Simulation summary

the reaction cyclo[CH2CH2CH2CH2CH2CH]* → cyclo[CH2CH2CH2CH2CHCH]* + H* on Ru(0001) by r2SCAN+rVV10//rev-vdW-DF2 (remark: the same calculation in rev-vdW-DF2 missed its lab check) -> activation barrier from the adsorbed reactant 0.27 eV
surface step RuCl2(CO)3* + Al* ⟶ RuCl(CO)3* + AlCl* on RuAl(100) terminated by Al by rev-vdW-DF2 (remark: this method missed its lab check; a lower minimum lies just before the saddle; the top lies below the separated reactants or products) -> activation barrier from the separately adsorbed reactants -0.10 eV
cubic GaP, Cl-for-P substitution (Cl_P), [defect] = 1×10²⁰ cm⁻³, q = +2, ignoring scattering from mobile carriers by PBEsol (partly with r2SCAN force constants) + T-matrix and Boltzmann transport (remark: the same calculation in r2SCAN missed its lab check on dopants that give free carriers; the defect's scattering is probably a little low) -> lattice thermal conductivity at 300 K (free paths limited by boundaries to 20 nm) 6.00 W/(m K), lattice thermal conductivity at 300 K (free paths limited by boundaries to 100 nm) 11.7 W/(m K), lattice thermal conductivity at 300 K (free paths limited by boundaries to 1000 nm) 20.7 W/(m K)
the sublimation 1/2 Al2(C3H7S)6(s) → AlC9H21S3(g) (C3H7S has SMILES CC(C)[S-]), molecular crystal, space group P-1, 1 formula unit per primitive cell, an ordered model of a disordered crystal by r2SCAN+rVV10//rev-vdW-DF2 (remark: the same calculation in rev-vdW-DF2 missed its lab check on differences between like compounds) -> static sublimation energy (no vibrations) 178.4 kJ/mol, sublimation enthalpy at 298 K (estimated as the static energy minus 2RT) 173.5 kJ/mol
amorphous indium gallium zinc oxide with an atomic ratio of In:Ga:Zn = 3:2:1, O atom (bonded to 3 In and 1 Ga; 2.74 Å from the defect) at interstitial H (charge +1; as a hydroxyl; nearest metals Ga at 2.4 Å, In at 2.6 Å, Zn at 2.6 Å, Ga at 2.8 Å and In at 3.1 Å) by r²SCAN (remark: such values missed their lab check; a learned potential made the glass) -> quadrupole coupling C_Q of ¹⁷O -2.45 MHz, field-gradient asymmetry η 0.23
Pca2₁ Hf0.5Zr0.5O2 with 6.25% Er on cation sites, compensated by vacancies on 1.56% of O sites, (111) film, εxx = εyy = 0%, single SQS cell (Hf15Zr15Er2O63) by r²SCAN (remark: not checked against measurements) -> lattice constant a 5.271 Å, lattice constant b 5.068 Å, lattice constant c 5.111 Å
thermal ALD of Rh on Rh(111) from RhH(CO)4, then CH3CH2OH, doses: 10 Pa for 2 s then 100 Pa for 10 s, with 5 s purges by a mean-field microkinetic model on optB88-vdW//rev-vdW-DF2 (worse than guessing on published processes) (remark: this model missed its lab check; the model has no sink for the precursor's carbon, so any that stays limits growth; unlimited, CVD-like growth from an endless supply of gas, with solid C favoured) -> net Rh growth per cycle (100 °C) 24 atoms/nm², net Rh growth per cycle (200 °C) 16000 atoms/nm², net Rh growth per cycle (300 °C) 150000 atoms/nm², net Rh growth per cycle (400 °C) 140000 atoms/nm²
diamond cubic Si (#227), substitutional Co (Co_Si), total magnetization (μB): 2 for q = -1, 3 for q = -2 by HISS (remark: this method missed its lab check) -> transition level above valence band (-1/-2) 1.05 eV, transition level below conduction band (-1/-2) 0.37 eV [expt.: Si (Fd-3m): defect level below the conduction band = 0.53 eV (for Co, acceptor, Co2- level)]
6.25 cat.% La-doped tetragonal (P42/nmc) ZrO2 with charge-compensating vacancies on 1.56% of the oxygen sites and the dopants filling consecutive cation planes perpendicular to the c axis of the polar phase, no external stress, supercell composition Zr30La2O63 by GGA-PBEsol (remark: the same calculation in r2SCAN+rVV10 missed its lab check) -> mean static permittivity (at fixed strain) 43.2, lowest principal static permittivity (at fixed strain) 23.6, middle principal static permittivity (at fixed strain) 50.7, highest principal static permittivity (at fixed strain) 55.2
zinc-blende AlAs (#216), C in an interstitial position (C_i) by r2SCAN with HSE06 band edges (remark: a lower state may be missing; a charge may not be stable) -> transition level above valence band (0/-1) 1.55 eV, transition level below conduction band (0/-1) 0.54 eV, transition level above valence band (-1/-2) 1.74 eV, transition level below conduction band (-1/-2) 0.35 eV
beta-Ga2O3 (C2/m), N on O's site next to Ti on Ga's site, in its lowest form at each charge by DD-r2SCAN (remark: the pair may not be bound; not checked against measurements) -> transition level above valence band (+1/0) 2.56 eV, pressure coefficient of the transition level's height above the valence band (+1/0) -6 meV/GPa, pressure coefficient of the transition level's depth below the conduction band (+1/0) 51 meV/GPa
(100)-oriented Si0.5Ge0.5 in the 2×1 dimer reconstruction with one chemisorbed H at every dimer atom, surface Si atom (bonded to 2 Ge, and to 2 F of the adsorbate; level with the adsorbate-free surface's top heavy atom) beside reacted F2 (split into 2 × F (on Si)), areal coverage of 0.82 per square nanometer by PBEsol ΔSCF on r2SCAN+rVV10 geometries (remark: one random arrangement of the alloy; other products may be lower) -> core-level Si 2p3/2 binding energy (from the vacuum level of the adsorbate-free surface, calibrated to one measured line) 106.08 eV, core-level Si 2p3/2 binding-energy shift (relative to the substrate's own line) 2.00 eV
initially bare Al(111), after adsorbing 1.2 N per nm², 0.83 nm² cell by r2SCAN+rVV10 (remark: a rebuilt layer, which a real surface needn't reach) -> number of broken back bonds in the cell 2
non-crystalline InGaZnO4, O atom (bonded to 3 Ga and 1 Zn at 1.91 to 2.06 Å), non-defective cell, melt-quench realization 2 by r²SCAN (remark: such values missed their lab check; a learned potential made the glass) -> quadrupole coupling C_Q of ¹⁷O -2.86 MHz, field-gradient asymmetry η 0.75
TiCl4 on clean Cu2O(111), adsorbed without dissociation, 0.81/nm² by RPA+rSE@PBEsol//r2SCAN+rVV10 (remark: not checked against measurements; probably bound too strongly, as single excitations are large; distant slab atoms move, so it may depend on the cell's size; the surface is metastable, as it has a lower form) -> adsorption energy (negative if bound) -5.82 eV
RhAl(001)/PbTiO3(001)/RhAl(001) capacitor (P4mm film, Rh-terminated electrodes) under short-circuit boundary conditions, 16 cation planes thick, ending in TiO2 below and PbO above, CsCl-type RhAl strained to fit the film, abrupt single-domain model, polarized away from the top interface by PBEsol on r2SCAN+rVV10 geometries (remark: not checked against measurements; the electrode is strained by up to 7.8%; carriers spilled into the film in r2SCAN+rVV10, so barriers and fields reflect a pinned band edge, not the interface) -> out-of-plane electric field in the film (negative if it opposes the polarization) -3.4 MV/cm
Pd (#225), 1/2⟨110⟩ dislocation of edge character, dislocation with b = 1/2⟨110⟩ lying along ⟨112⟩ in the (111) slip plane, periodic dipole model, 24 Å between cores by RPBE on PBEsol geometries (remark: not checked against measurements) -> line energy (core and elastic parts) 0.575 eV/Å
NiCl2 bulk phase (R-3m), etch reaction NiCl2(s) + 2 CH4(g) → Ni(CH3)2(g) + 2 HCl(g) by HSE06-D3(BJ)//r2SCAN+rVV10 (remark: only r2SCAN+rVV10 has a lab check's verdict; another spin state is close in energy) -> overall reaction energy per atom removed 6.40 eV
a free-standing (001) film of 12 cation layers cut from polar orthorhombic (Pca21) ZrO2, polar axis c, 1×2 cell, with 1 × (O²⁻ added on the positive face and O²⁻ taken off on the negative face) per 53 Å² cell by r2SCAN+rVV10 (remark: not checked against measurements) -> mean cation Bader charge in cation layer 1 (counted from the polarization's positive face) 2.59 e, mean cation Bader charge in cation layer 2 (counted from the polarization's positive face) 2.67 e, mean cation Bader charge in cation layer 3 (counted from the polarization's positive face) 2.68 e, mean cation Bader charge in cation layer 4 (counted from the polarization's positive face) 2.68 e, mean cation Bader charge in cation layer 5 (counted from the polarization's positive face) 2.68 e, mean cation Bader charge in cation layer 6 (counted from the polarization's positive face) 2.68 e
α-cristobalite SiO2(101) with 4.9 single silanols per nm², band of the Si-O stretch of OH bonded to Si (mixed with the motion of the slab's own bonds; the 3rd highest in wavenumber of 3 such; one mode per cell) at the reacting site after the step O-H* + Si(nPr)(OMe)3 → O-Si(nPr)(OMe)2* + MeOH, 1.6 nm² cell by GGA-PBEsol (remark: the product may have lower forms) -> mean length of the stretching bonds 1.641 Å
Pt2Mo (#71) by RPBE (remark: not checked against measurements; the lattice has imaginary phonons at 295 K in one or more functionals) -> ballistic conductance per area (across the (001) plane) 0.601 ×10¹⁵ S/m², ballistic conductance per area (across the (100) plane) 1.20 ×10¹⁵ S/m², ballistic conductance per area (across the (010) plane) 0.748 ×10¹⁵ S/m², ballistic conductance per area (across the (110) plane) 1.06 ×10¹⁵ S/m², ballistic conductance per area (across the (101) plane) 1.16 ×10¹⁵ S/m², ballistic conductance per area (across the (011) plane) 0.720 ×10¹⁵ S/m²
Pd7Se2 (#14), at the r2SCAN equilibrium geometry, lattice constants ordered b < a < c by HSE -> product ρλ of resistivity and mean free path (constant mean free path, from the conductivity's mean over directions) 25.5 ×10⁻¹⁶ Ω m²
shorted capacitor of polar (Pca21) Hf0.5Zr0.5O2 (001) on W(110) and under Mo(110), 8 cation planes thick, ordered alloy, bcc W and bcc Mo strained to fit the film, abrupt single-domain model, polarization counted from cubic fluorite, at the top electrode by RPBE on r2SCAN+rVV10 geometries (remark: the same calculation in r2SCAN+rVV10 missed its lab check; sensitive to the k-mesh; includes any change in the interface's bonding) -> change in the electron barrier on polarization switching (pointing away from the electrode minus toward it) 0.23 eV
interstitial H in amorphous Ga-Zn oxide (Ga:Zn = 5:1), charge -1, as a hydroxyl whose O is bonded to Ga at 1.88 Å, Ga at 2.00 Å, with the next O 2.02 Å from H by r²SCAN (remark: a learned potential made the glass; this method's wavenumbers just missed their lab check) -> harmonic O-H stretch wavenumber 3548 cm-1, O-H bond length 0.975 Å, Bader charge of H 0.61 e
second transition state in the aqueous cleavage of the Si-Si bond of Si(OH)3-SiH3 (a cluster model of silicon) by F⁻, 2 further explicit waters, etchant at 1 mol/L, associative path; at this point: Si-Si breaks by ωB97M-V/SMD//B3LYP-D4 -> Si-Si Wiberg bond order (bond to the leaving group) 0.34, intrinsic atomic orbital charge on the central Si 1.86 e, intrinsic atomic orbital charge on the leaving Si -0.20 e
gaseous WH, name: tungsten monohydride by binary-encounter-Bethe (BEB) theory on Hartree-Fock orbitals with an ωB97M-V threshold (remark: not checked against measurements; its ionization threshold is unsure; Hartree-Fock's electronic state may differ from DFT's) -> total electron-impact ionization cross section at 50 eV 7.13 Å², total electron-impact ionization cross section at 70 eV 7.05 Å², total electron-impact ionization cross section at 100 eV 6.55 Å², total electron-impact ionization cross section at 200 eV 4.95 Å², total electron-impact ionization cross section at 500 eV 2.82 Å², total electron-impact ionization cross section at 1000 eV 1.69 Å²
freestanding (100)-oriented monoclinic HfO2 (P21/c) thin film with a thickness of 6 cation layers, 27 Å² surface cell, 1 H2O added to each of the top and bottom faces by r2SCAN+rVV10 (remark: not checked against measurements) -> energy relative to the bulk monoclinic (P21/c) phase and free H2O at 0 K 273.6 meV per cation
product complex for the gas-phase ligand-exchange reaction SiCl(CH3)3 + AlH3 → SiH(CH3)3 + AlH2Cl, singlet spin state by r2SCAN-D4//ωB97X-D3(BJ) (remark: not checked against measurements) -> enthalpy at 298 K relative to the separated reactants -99.1 kJ/mol
loss of one W atom from W(N2) to give N2 in the gas phase by B2GP-PLYP-D3(BJ)//ωB97X-D3(BJ) (remark: not checked against measurements; includes a large, rough spin-orbit shift; a ground state's spin is unsure) -> bond dissociation energy at 0 K 0.73 eV
gas-phase ion-pair formation e⁻ + Cu(acac)(CNMe) → Cu(acac)⁺ + CNMe⁻ (as loosely held pieces) + e⁻, CNMe: methyl isocyanide, acac: acetylacetonato by r2SCAN-D4//ωB97X-D3(BJ) (remark: not checked against measurements; the double hybrid and the other functionals disagree) -> thermochemical threshold energy at 0 K 9.55 eV
thermal ALD of Mo3Si on Si-terminated Mo3Si(110) from Mo(C6H6)2, then SiH2Cl2, doses: 10 Pa for 2 s then 100 Pa for 10 s, with 5 s purges by a mean-field microkinetic model on rev-vdW-DF2 (worse than guessing on published processes) (remark: this model missed its lab check; the model has no sink for the precursor's carbon, so any that stays limits growth; no growth of Mo3Si, with solid C favoured; that may be false, as this functional puts deposition too far uphill; not yet steady) -> net Mo growth per cycle (400 °C) 0.00 atoms/nm², net Si growth per cycle (400 °C) 0.0077 atoms/nm²
uncharged aqueous species [Ni(NO3)2(H2O)4], octahedral, triplet, ligand bound by 2 O; ligand, in any protonation state: nitrate by ωB97M-V/SMD//B3LYP-D4 with 12 explicit outer waters -> total intrinsic atomic orbital charge on the outer waters 0.23 e